First-principles data

According to r2SCAN+D3(BJ), Pb substituting for As (site 1 of 4) in anorpiment (As2S3) [P-1] (1 in 16) (remark: doubtful) has a total spin magnetic moment of the cell of 0.498 μB and a highest spin magnetic moment among all atomic sites of 0.058 μB.